Calculations on Ta2WCo5 (Pmmm, orthorhombic) (under 12 GPa pressure) with EAM (force field) (remark: doubtful: it relaxed to a cell whose proportions differ from the given one's by over 8%) yield a volume per atom of 12 Å^3/atom.

Calculations on La2PtAs2 (P63/mmc, hexagonal) (-3% (0001) biaxial strain) with HSE06 yield a near-Fermi-level density of states (DOS, window half-width ≈ 0.2 eV) of 0.217 states/eV per atom.

With r²SCAN, we obtain for Fe12Ga2SiGe (I4/mmm, tetragonal) (ferromagnetic order) a near-Fermi-level density of states (DOS, window half-width ≈ 0.4 eV) of 0.744 states/eV per atom, a spin polarization near the Fermi level of -48.36 % and a maximum site-projected spin moment of 2.588 μ_B.

Calculations on W2S2SeTe (P3m1, trigonal) (-2% (0001) biaxial strain) with r2SCAN+D3(BJ) yield a cell length a of 3.220 Å, a cell length c of 13.06 Å, a crystallographic density Dx of 9.040 g cm⁻³, a mean nearest-neighbour distance of 2.473 Å, a shortest Te nearest-neighbour distance of 2.698 Å and a maximum first-shell Te–neighbour separation r_max of 2.698 Å.

With r²SCAN, we obtain for Pd3RhNi (Cm, monoclinic) a near-Fermi-level density of states (DOS, window half-width ≈ 0.2 eV) of 0.980 states/eV per atom, a spin polarization near the Fermi level of -59.03 % and a maximum site-projected spin moment of 1.177 μ_B.

With DD-PBE0, we obtain for Ge2Sn3ZnO6 (P4mm, tetragonal) a theoretical bandgap energy of 1.5 eV.

With PBEsol, we obtain for Rh2Co3 (I4/mmm, tetragonal) (under 2 GPa pressure) (remark: doubtful) a net spin moment of 1.0 μB per atom.

Calculations on V8O15 (P-1) (+0.75% uniaxial strain along [010]) with PBEsol yield a near-Fermi-level density of states (DOS, window half-width ≈ 0.4 eV) of 0.540 states/eV per atom, a spin polarization near the Fermi level of 72.00 %, a maximum site-projected spin moment of 1.098 μ_B, an energy relative to the unstrained structure of 0.467 meV atom⁻¹ and a tension-positive uniaxial stress of 2.234 GPa.